Computed values

With r2SCAN+rVV10, we obtain for a free-standing HfO2 slab (parent phase: monoclinic P21/c, orientation: (001), cation layers: 6) (relaxed in-plane lattice parameters, as-cut surface areas, clean surfaces) (remark: not checked against measurements) a mean bond length in cation layer 1 (counted from the surface, mean of both faces) of 2.045 Å, a mean bond length in cation layer 2 (counted from the surface, mean of both faces) of 2.103 Å and a mean bond length in cation layer 3 (counted from the surface, mean of both faces) of 2.107 Å. Calculations on a free-standing Hf0.5Zr0.5O2 slab (parent phase: monoclinic P21/c, orientation: (-111), cation layers: 5) (alternating Hf and Zr planes, 1×2 supercell, clean surfaces) with r2SCAN+rVV10 (remark: not checked against measurements) yield a mean bond length in cation layer 1 (counted from the surface, mean of both faces) of 2.115 Å, a mean bond length in cation layer 2 (counted from the surface, mean of both faces) of 2.135 Å and a mean bond length in cation layer 3 (counted from the surface, mean of both faces) of 2.133 Å.